DFT results

With PET-OMat-S (machine-learned potential), we obtain for ZrCoNiZn (space group No. 216) (+1% uniaxial strain along [111], other dimensions held) a strain energy per atom of 0.997 meV atom⁻¹ and a uniaxial stress (+ tensile, − compressive) of 2.218 GPa.
Calculations on ScHgGaAl (space group Pmmm) with DFT-PBEsol yield an enthalpy of formation of -0.45 eV/atom.